{"formula": "zinc-blende AlP", "case": "H at the P position (H_P), charge +2, H relaxed off the site", "xc": "HSE06 (partly with r2SCAN force constants) + T-matrix", "remark": "not checked against measurements; the defect's scattering is probably a little low; a charged defect's resonance can depend on the cell's size", "lowest resonance frequency of phonon scattering from scattering phase shifts, sharp and broad resonances alike [THz]": 6.8}